DFT results

Task: estimate the LDA result for the polar Pca2₁ phase of HfO2 with 3.12 cat.% Si and 3.12 cat.% Ce (stress-free, one quasi-random Hf30SiCeO64 cell, single domain, axis 1 the long one and 3 along the polarization as counted from fluorite) (remark: not checked against measurements).
Answer: 33 component of the piezoelectric stress tensor e -1.60 C/m², 31 component of the piezoelectric stress tensor e -1.52 C/m², 32 component of the piezoelectric stress tensor e -1.44 C/m², 15 component of the piezoelectric stress tensor e -0.22 C/m² and 24 component of the piezoelectric stress tensor e 0.76 C/m²

Task: estimate the r2SCAN+rVV10 result for GaN (wurtzite), Mg content 16.7% and Ti content 16.7% of cation sites ((0001) film at +2% biaxial strain, one quasi-random Ga32Mg8Ti8N48 cell, single domain) (remark: not checked against measurements).
Answer: 33 component of the piezoelectric stress tensor e 1.64 C/m², 31 component of the piezoelectric stress tensor e -0.27 C/m², 15 component of the piezoelectric stress tensor e -0.13 C/m² and effective e31 of a clamped film -0.97 C/m²

Task: estimate the r2SCAN+rVV10 result for polar orthorhombic (Pca21) ZrO2 with Pr on 12.5% of the cation sites and compensating vacancies on 3.12% of the O sites (stress-free, one quasi-random Zr28Pr4O62 cell, single domain, axis 1 the long one and 3 along the polarization as counted from fluorite) (remark: not checked against measurements; the polar phase is strongly distorted).
Answer: 33 component of the piezoelectric stress tensor e -0.18 C/m², 31 component of the piezoelectric stress tensor e 0.00 C/m², 32 component of the piezoelectric stress tensor e -0.60 C/m², 15 component of the piezoelectric stress tensor e 0.21 C/m² and 24 component of the piezoelectric stress tensor e 0.82 C/m²

Q: What does PBEsol give for charge-compensated Gd/Si co-doped polar orthorhombic Hf0.5Zr0.5O2 (Pca2_1) with Gd on 12.5% and Si on 6.25% of cation sites and vacancies on 3.12% of O sites (stress-free, one quasi-random Hf13Zr13Gd4Si2O62 cell, single domain, axis 1 the long one and 3 along the polarization as counted from fluorite) (remark: not checked against measurements; a more distorted form of the stress-free polar phase is lower)?
A: The 33 component of the piezoelectric stress tensor e is -1.11 C/m², the 31 component of the piezoelectric stress tensor e is -0.92 C/m², the 32 component of the piezoelectric stress tensor e is -1.01 C/m², the 15 component of the piezoelectric stress tensor e is 0.01 C/m² and the 24 component of the piezoelectric stress tensor e is 0.63 C/m².

Q: What does r2SCAN give for wurtzite AlN with Mg and Zr substituting for 25% and 25% of all cations, respectively, and confined to every second (0001) plane (stress-free, Al24Mg12Zr12N48 cell, single domain) (remark: not checked against measurements)?
A: The 33 component of the piezoelectric stress tensor e is 1.97 C/m², the 31 component of the piezoelectric stress tensor e is -0.51 C/m², the 15 component of the piezoelectric stress tensor e is -0.39 C/m² and the effective e31 of a clamped film is -1.64 C/m².

Task: estimate the PBEsol result for polar orthorhombic (Pca21) HfO2 with Mg on 6.25% of the cation sites and Mo on 6.25% of the cation sites (stress-free, one quasi-random Hf28Mg2Mo2O64 cell, single domain, axis 1 the long one and 3 along the polarization as counted from fluorite) (remark: not checked against measurements).
Answer: 33 component of the piezoelectric stress tensor e -1.46 C/m², 31 component of the piezoelectric stress tensor e -2.21 C/m², 32 component of the piezoelectric stress tensor e -1.54 C/m², 15 component of the piezoelectric stress tensor e -0.33 C/m² and 24 component of the piezoelectric stress tensor e 0.73 C/m²

Task: estimate the PBEsol result for Y-doped polar orthorhombic HfO2 (Pca2₁) with Y on 12.5% of cation sites, compensating vacancies on 3.12% of O sites, and the dopants filling adjacent cation planes normal to b in turn (stress-free, Hf28Y4O62 cell, single domain, axis 1 the long one and 3 along the polarization as counted from fluorite) (remark: not checked against measurements).
Answer: 33 component of the piezoelectric stress tensor e -0.99 C/m², 31 component of the piezoelectric stress tensor e -0.89 C/m², 32 component of the piezoelectric stress tensor e -1.19 C/m², 15 component of the piezoelectric stress tensor e 0.00 C/m² and 24 component of the piezoelectric stress tensor e 0.58 C/m²

Task: estimate the HSE06 result for the polar Pca2₁ phase of ZrO2 with 6.25 cat.% Ge and 6.25 cat.% Ti (stress-free, one quasi-random Zr28Ge2Ti2O64 cell, single domain, axis 1 the long one and 3 along the polarization as counted from fluorite) (remark: not checked against measurements; the polar phase is strongly distorted).
Answer: 33 component of the piezoelectric stress tensor e -2.12 C/m², 31 component of the piezoelectric stress tensor e -2.61 C/m², 32 component of the piezoelectric stress tensor e -1.41 C/m², 15 component of the piezoelectric stress tensor e -0.42 C/m² and 24 component of the piezoelectric stress tensor e 0.75 C/m²

Q: What does r2SCAN give for the polar Pca2₁ phase of HfO2 with 6.25 cat.% Mg and 12.5 cat.% Nb (stress-free, one quasi-random Hf26Nb4Mg2O64 cell, single domain, axis 1 the long one and 3 along the polarization as counted from fluorite) (remark: not checked against measurements)?
A: The 33 component of the piezoelectric stress tensor e is -1.43 C/m², the 31 component of the piezoelectric stress tensor e is -2.67 C/m², the 32 component of the piezoelectric stress tensor e is -1.74 C/m², the 15 component of the piezoelectric stress tensor e is -0.39 C/m² and the 24 component of the piezoelectric stress tensor e is 0.64 C/m².

Q: What does r2SCAN+rVV10 give for wurtzite AlN with Be on 4.17% of the cation sites and Ti on 4.17% of the cation sites (stress-free, one quasi-random Al44Be2Ti2N48 cell, single domain) (remark: not checked against measurements)?
A: The 33 component of the piezoelectric stress tensor e is 1.56 C/m², the 31 component of the piezoelectric stress tensor e is -0.54 C/m², the 15 component of the piezoelectric stress tensor e is -0.26 C/m² and the effective e31 of a clamped film is -1.02 C/m².

Q: What does PBEsol give for the polar Pca2₁ phase of HfO2 with 3.12 cat.% Mg and 6.25 cat.% Nb (stress-free, one quasi-random Hf29Nb2MgO64 cell, single domain, axis 1 the long one and 3 along the polarization as counted from fluorite) (remark: not checked against measurements)?
A: The 33 component of the piezoelectric stress tensor e is -1.35 C/m², the 31 component of the piezoelectric stress tensor e is -1.73 C/m², the 32 component of the piezoelectric stress tensor e is -1.47 C/m², the 15 component of the piezoelectric stress tensor e is -0.26 C/m² and the 24 component of the piezoelectric stress tensor e is 0.70 C/m².

Q: What does PBEsol give for La-doped ferroelectric orthorhombic HfO2 (Pca2_1, 12.5% of cation sites) with charge-compensating vacancies on 3.12% of the O sites and the dopants successively filling adjacent cation planes perpendicular to the a axis (stress-free, Hf28La4O62 cell, single domain, axis 1 the long one and 3 along the polarization as counted from fluorite) (remark: not checked against measurements)?
A: The 33 component of the piezoelectric stress tensor e is -0.65 C/m², the 31 component of the piezoelectric stress tensor e is -0.59 C/m², the 32 component of the piezoelectric stress tensor e is -0.77 C/m², the 15 component of the piezoelectric stress tensor e is 0.04 C/m² and the 24 component of the piezoelectric stress tensor e is 0.81 C/m².

Q: What does HSE06 give for Hf0.5Zr0.5O2:(Y,F) in the polar Pca2₁ phase, 12.5% cation-site Y and 6.25% anion-site F (stress-free, one quasi-random Hf14Zr14Y4O60F4 cell, single domain, axis 1 the long one and 3 along the polarization as counted from fluorite) (remark: not checked against measurements)?
A: The 33 component of the piezoelectric stress tensor e is -1.18 C/m², the 31 component of the piezoelectric stress tensor e is -1.72 C/m², the 32 component of the piezoelectric stress tensor e is -1.36 C/m², the 15 component of the piezoelectric stress tensor e is -0.29 C/m² and the 24 component of the piezoelectric stress tensor e is 0.52 C/m².

Task: estimate the r2SCAN result for the polar Pca2₁ phase of Hf0.5Zr0.5O2 with 6.25 cat.% Ca and 12.5 cat.% Ta (stress-free, one quasi-random Hf13Zr13Ta4Ca2O64 cell, single domain, axis 1 the long one and 3 along the polarization as counted from fluorite) (remark: not checked against measurements).
Answer: 33 component of the piezoelectric stress tensor e -1.57 C/m², 31 component of the piezoelectric stress tensor e -2.20 C/m², 32 component of the piezoelectric stress tensor e -1.72 C/m², 15 component of the piezoelectric stress tensor e -0.26 C/m² and 24 component of the piezoelectric stress tensor e 0.78 C/m²

Q: What does r2SCAN give for charge-compensated La/Y co-doped polar orthorhombic Hf0.5Zr0.5O2 (Pca2_1) with La on 6.25% and Y on 6.25% of cation sites and vacancies on 3.12% of O sites (stress-free, one quasi-random Hf14Zr14La2Y2O62 cell, single domain, axis 1 the long one and 3 along the polarization as counted from fluorite) (remark: not checked against measurements)?
A: The 33 component of the piezoelectric stress tensor e is -0.81 C/m², the 31 component of the piezoelectric stress tensor e is -0.73 C/m², the 32 component of the piezoelectric stress tensor e is -1.00 C/m², the 15 component of the piezoelectric stress tensor e is 0.07 C/m² and the 24 component of the piezoelectric stress tensor e is 0.68 C/m².

Q: What does LDA give for the polar Pca2₁ phase of ZrO2 with 3.12 cat.% Ga and 3.12 cat.% V (stress-free, one quasi-random Zr30GaVO64 cell, single domain, axis 1 the long one and 3 along the polarization as counted from fluorite) (remark: not checked against measurements)?
A: The 33 component of the piezoelectric stress tensor e is -1.93 C/m², the 31 component of the piezoelectric stress tensor e is -1.88 C/m², the 32 component of the piezoelectric stress tensor e is -2.05 C/m², the 15 component of the piezoelectric stress tensor e is -0.25 C/m² and the 24 component of the piezoelectric stress tensor e is 0.86 C/m².